{"formula": "S", "sg": "P3221", "case": "Sb substituting for S, 1 in 27", "xc": "DFT-PBE", "lattice constant c [Å]": 4.432, "mean distance from the doped site to its 2 nearest neighbours [Å]": 2.461}
{"formula": "BN", "sg": "P-6m2, hexagonal", "measured": "a = 2.504, c = 6.674 Å (α-BN, graphite type)", "xc": "rVV10", "remark": "doubtful", "lattice constant c [Å]": 6.575}
{"formula": "TiSiO4", "sg": "Pmc21, orthorhombic", "xc": "DFT (r2SCAN)", "remark": "doubtful", "lattice constant c [Å]": 5.122}
{"formula": "InBP2", "sg": "P-4m2", "case": "Sn substituting for In, 1 in 8", "xc": "DFT-PBE", "remark": "doubtful", "lattice constant c [Å]": 5.587}